formula & symmetry & case & theory & result \\
\hline
cubic ZrCu4Ga & F-43m & - & HSE12 & average volume per atom 14.0 A^3/atom \\
tetragonal Hf2FeCu & P4/mmm & - & MACE-MPA-0 (machine-learned potential) & single-crystal elastic constant C44 32.69 GPa; ν (Hill average) 0.351; vL (polycrystal) 3.756 km s⁻¹; transverse acoustic velocity vT in polycrystalline form 1.800 km s⁻¹; Debye characteristic temperature from elastic data 237.8 K \\
Bi2SbSe4 & Imma & on the lattice of Bi2SbTe4 & r²SCAN+SOC & DOS near EF (about ±0.4 eV) 0.380 states/eV per atom \\
orthorhombic BaCu3InS4 & Ama2 & - & PET-OMat-S (machine-learned potential) & isotropic shear modulus μ (Hill approximation) 18.02 GPa; isotropic Young's modulus in the Voigt–Reuss–Hill (VRH) scheme 48.60 GPa; ν (Hill average) 0.349; vL (polycrystal) 3.974 km s⁻¹; transverse acoustic velocity vT in polycrystalline form 1.916 km s⁻¹; Debye characteristic temperature from elastic data 230.7 K \\
trigonal SnPdTe3Se & P3m1 & - & DFT-PBEsol & ρ_calc 7.465 g/cm3; average distance from each atom to its closest neighbor 2.800 Å; a 4.066 Å; lattice constant c 10.67 Å; ⟨d⟩ from the Sn site to its 6 NNs 2.976 Å \\
hexagonal Sc2TiO & P6_3/mmc & (0001) plane strained biaxially by +1% & DFT-r2SCAN & DOS near EF (about ±0.2 eV) 0.803 states/eV per atom; strain energy per atom 2.471 meV/atom; mean in-plane normal stress in the tension-positive convention 2.627 GPa \\
rhombohedral PbZnTe2 & R-3m & at 1.5 GPa & SevenNet-0 (machine-learned potential) & average volume per atom 28.5 A^3/atom \\
GeH2F2 & C2/m & - & rVV10 & average volume per atom 13.7 A^3/atom \\
palmierite-type strontium orthovanadate & - & (10-10) plane strained biaxially by -1% & HSE06+BSE & lowest direct exciton binding energy 1.943 eV; lowest bright exciton energy 4.038 eV; BSE refractive index at 589 nm 2.013 \\
rhombohedral WCo2Ni2Al5 & R3m & - & PET-OMat-S (machine-learned potential) & average volume per atom 12.7 A^3/atom \\
MgCd2Zn4Te7 & R3m & - & DFT-HSE06 & calculated VBM–CBM gap 1.78 eV \\
triclinic CuS2C2O6F6 & P-1 & - & DFT-r2SCAN & maximum spin magnetic moment on a single atom 0.743 Bohr magnetons \\